Calculated properties

| formula | symmetry | case | theory | remark | result |
|---|---|---|---|---|---|
| methylated a-SiO2 representing SiOCH, with surface densities of 2.8 nm⁻² for Si-CH3 and 1.4 nm⁻² for OH | - | reaction [C5H9N2]* + RuO4 → [C5H9N2]O2RuO2* at a full inhibitor layer of 1,3-dimethylimidazol-2-ylidene (bound by IMe + H* → C5H9N2*; 0.7 per nm²), 1.45 nm² surface unit cell | rev-vdW-DF2//r²SCAN+rVV10 | not checked against measurements; a product has no bond to the surface, and might desorb; one patch of a glass that a learned potential made; the slab may have a lower form | reaction energy from the separated reactants to the adsorbed products -0.78 eV |
| the gas-phase dissociative electron attachment e⁻ + CFClI2 → CClI2⁻ + F | - | - | r²SCAN-D4//ωB97X-D3(BJ) | not checked against measurements | minimum energy thermochemically required for the reaction at 0 K 1.92 eV |
| the gas-phase dissociation SO2(OH) → SO2 + OH | - | - | CCSD(T)//ωB97X-D3(BJ) | not checked against measurements | dissociation energy at 0 K 1.07 eV |
| B1 lanthanum monoselenide | - | at the r2SCAN equilibrium geometry | PBEsol + Boltzmann transport with a constant relaxation time | the same calculation in r2SCAN missed its lab check on Hall coefficients for a constant mean free path; without dispersion, so weakly bound layers or chains may lie too far apart | ordinary low-field Hall coefficient R_H at 295 K (negative for electrons) -3.14 ×10⁻¹⁰ m³/C |
| asymmetric 61.9° grain boundary (1 -5 5)/(-7 -1 1) (Σ17) in fluorite AuAl2 | - | - | PBEsol + Landauer transport | the same calculation in r2SCAN missed its lab check on pure metals' clean boundaries | RA product 1.23 fΩ m²; mean electron reflection probability for incidence from the (1 -5 5) grain 47.1 %; mean electron reflection probability for incidence from the (-7 -1 1) grain 48.2 %; area-normalized Landauer conductance 0.3874 ×10¹⁵ S/m² |
| detachment of CH3NC(CH3)NCH2 from the Co adatom of Co(CH3NC(CH3)NCH2)* on Co(0001), with CH3NC(CH3)NCH2 remaining on the surface | - | - | RPBE//rev-vdW-DF2 | - | activation energy from the adsorbed reactant 0.88 eV |
| interstitial O at the coincidence interface of tetragonal MoSi2(110) with TiN(001) | - | A = 1.06 nm² per solute, coincidence lattice of 6:12 surface meshes, azimuthal rotation 1.7°, TiN strained by 2.7% and -3.8% | RPBE | not checked against measurements; an idealized interface, with no sites tried inside the TiN | energy of the solute at its most stable segregation site minus that at an interstitial site in bulk MoSi2 -3.18 eV |
| NiSi2 | Fm-3m | randomly placed interstitial H atoms, 5.8 per 100 lattice sites | PBEsol | - | density ρ 4.85 g cm⁻³; (V − V_perfect)/V_perfect at equal number of lattice sites (uncertainty ≥ 0.5 pp) 0.5 % |
| a free-standing (001) film of 6 cation layers cut from monoclinic (P21/c) HfO2 | - | with 2 HCl taken up on each face per 26 Å² cell | r²SCAN+rVV10 | the same calculation in HSE06 missed its lab check; sensitive to the arrangement of H; the k-mesh can miss a band edge | mean bulk-based ionization potential (IP) of the top and bottom surfaces 8.96 eV |
| β-phase Si3N4(0001) (areal densities: OH 6.0 nm⁻², NH 6.0 nm⁻²) | - | ordered monolayer of the silanetriol C2H8O3Si (O-H* + R-Si(OH)3 → O-Si(OH)2R* + H2O, R = ethyl), areal density 2 nm⁻², 1-molecule supercell | BEEF-vdW on rev-vdW-DF2 geometries | not checked against measurements; the silanes aren't cross-linked | per-molecule reaction energy ΔE_r (from the uncoated surface and gaseous reactant, ΔE_r < 0 favorable) -0.64 eV |
| bare tungsten(110) | - | tetrakis(tert-butoxo)hafnium adsorbed on a full inhibitor layer of ethanol (bound by EtOH → C2H5O* + ½ H2; 6.7 per nm²), less one molecule per cell,, 1.48 nm² surface unit cell | r²SCAN+rVV10 | not checked against measurements; the reference layer relaxed to a lower form | E_ads of the molecule (negative = bound) -0.94 eV |
| GaEt3 adsorbed on amorphous Al2O3 with 7.2 OH per nm² | - | molecular adsorbate, areal density 0.90 nm⁻² | RPBE-D3//r²SCAN+rVV10 | not checked against measurements; one small patch, and a learned potential made the glass; the surface is metastable, as it has a lower form | E_slab+ads − E_slab − E_ads,free -1.25 eV |
| the reaction Hdmap* → dmap* + H* on Al-terminated θ-CuAl2(001) | - | Hdmap: 1-dimethylamino-2-propanol, dmap: 1-dimethylamino-2-propoxide | harmonic transition-state theory on r²SCAN+rVV10//rev-vdW-DF2 | the same calculation in rev-vdW-DF2 missed its lab check on barriers | log₁₀ of the forward rate constant k_f (s⁻¹) at 200 °C 11.7; log₁₀ of the forward rate constant k_f (s⁻¹) at 300 °C 11.9; log₁₀ of the forward rate constant k_f (s⁻¹) at 400 °C 12.1; common logarithm of the rate constant of the back reaction in s⁻¹ per site, at 300 °C and unit coverages -1.6; log10 of the reactive sticking coefficient at 300 °C 0.0 |
| a free-standing (011) film of 8 cation layers cut from polar orthorhombic (Pca21) ZrO2 | - | polar axis c, 1×2 cell, with 3 × (OH⁻ added on the positive face and H⁺ added on the negative face) per 76 Å² cell | r²SCAN+rVV10 | not checked against measurements; it may have no barrier to the lower form; only metastable | deviation of the cation interplanar spacing d_7,8 from its bulk value (planes indexed from the surface with positive polarization charge) -6.4 % |
| an interstitial N2 molecule in amorphous In-Ga-Zn oxide (In:Ga:Zn = 3:1:1) | - | at a site beside a void where it rests at charge 0 as an N2 molecule, with N bonded to no metal, and N bonded to no metal, Fermi level at the conduction band minimum, against N2 gas | DD-PBE0 | a learned potential made the glass; not checked against measurements; without dispersion; one site in one model | E^f (q = 0) 0.87 eV |
| parallel-aligned van der Waals bilayer of HfS2 atop GaS undergoing the AbbA BcA to AbbA CaB sliding transition | - | atomic planes listed from the bottom, A/B/C for anions, layers strained to share one in-plane unit cell | HSE06-D3(BJ) on r²SCAN+rVV10 geometries | not checked against measurements | change in electrostatic potential difference across the slab (vacuum above minus vacuum below) 35.8 mV; switchable 2D sheet polarization (half the size of the change in dipole per area normal to the plane) 0.159 pC/m |
| a-In–Ga–Zn–O with cation ratio In:Ga:Zn = 1:3:2 | - | Ga atom (neighbours O at 1.80, 1.81, 1.89 and 1.89 Å; nearest metal Ga at 3.09 Å; 2.49 Å from the defect) at interstitial H (charge 0; as H on metal; nearest metals Zn at 1.9 Å, Zn at 2.5 Å, Ga at 2.5 Å, Zn at 2.7 Å and Ga at 3.0 Å) | LAK on r²SCAN geometries | a learned potential made the glass; the structure isn't a minimum in HSE06; this form is never the stable one in HSE06 | s-like net spin within the atom's PAW radius -0.003 electrons; n_p↑ − n_p↓ within the atomic PAW sphere -0.005 electrons; d spin density integrated over the atom's PAW sphere 0.000 electrons |
| MgCp2 adsorbed on Ru(0001), with a quarter layer of O in hcp hollows (2×2) | - | molecular adsorbate, areal density 0.99 nm⁻² | rev-vdW-DF2 | not checked against measurements; partly dissociated, with a bond stretched by over 18% | E_slab+ads − E_slab − E_ads,free -1.73 eV |
| tetragonal diplatinum silicide | - | - | rev-vdW-DF2 | not checked against measurements | harmonic formation free energy at 200 °C -0.666 eV per atom; harmonic formation free energy at 300 °C -0.665 eV per atom; harmonic formation free energy at 400 °C -0.665 eV per atom |
| wz-Ga0.75Sc0.25N with a cation-site B concentration of 2.08% | - | zero external stress, single Ga35Sc12BN48 SQS cell, lowest-lying free (unconstrained) switching path found, 48-f.u. cell | r²SCAN+rVV10 | - | volume per cation site at the transition state 24.15 Å³; axial ratio c/a at the transition state 1.591; calculated VBM–CBM gap (at the transition state) 2.51 eV |
| a-In–Ga–Zn–O with cation ratio In:Ga:Zn = 1:4:1 | - | In atom (bonded to 5 O at 2.03 to 2.52 Å), defect-free, melt-quenched sample 1 | LAK on r²SCAN geometries | such values missed their lab check, which had only other elements; a learned potential made the glass | QCC C_Q for In-115 -242 MHz |
| N on O's site in amorphous InGaZnO4 of low density (5.53 g/cm³) | - | at an O site originally bonded to Zn at 2.07 Å, In at 2.09 Å, In at 2.15 Å, Zn at 2.17 Å | HISS | a learned potential made the glass; not checked against measurements, and a related check on crystals missed; one site in one model | reaction energy E_r for occupying the vacant O site from ½N2 (charge state going from 0 to -1, electron chemical potential at the CBM, negative if downhill) 0.23 eV; reaction energy E_r for occupying the vacant O site from ½N2 (charge state going from +2 to -1, electron chemical potential at the CBM, negative if downhill) -0.79 eV |
| amorphous In-Ga-Zn oxide (In:Ga:Zn = 3:2:1) | - | H atom (of a hydroxyl; nearest O at 0.972 and 2.40 Å; its O has Ga at 1.85 Å (which has 4 O), Zn at 2.18 Å (5 O)) at interstitial H (charge +1; as a hydroxyl; nearest metals Ga at 2.4 Å, Zn at 2.5 Å, Ga at 3.1 Å, In at 3.2 Å and Zn at 3.7 Å) | HSE06 on r²SCAN geometries | such values missed their lab check, which had only other elements; a learned potential made the glass | ²H quadrupole coupling C_Q (eQV_zz/h) 0.284 MHz; η (EFG) 0.06 |
| interstitial H near the interface of nitrided SiO2 on the polar faces of 4H-SiC | - | 3.5 Å into the amorphous SiO2 from interface 1, the Si face, (0001), of 4H-SiC against nitrided SiO2, bonded to 1 C at charge +1, bonded to 1 Si at charge -1 | TASK | one site in one model; one charge is only metastable; its depth differs with its charge; the same calculation in HSE06 missed its lab check | thermodynamic transition level ε(+1/0) relative to the 4H-SiC valence band maximum 4.02 eV |